* HfZrTi2Si4 (Pmmm), at 3 GPa: vdW-DF-C09 electronic density of states near the Fermi level (within about 0.2 eV) 0.499 states/eV per atom
* KSnO3 (P4mm, no. 99), shear strain of +1.8% between the [100] and [001] directions: LDA electronic density of states near the Fermi level (within about 0.2 eV) 0.987 states/eV per atom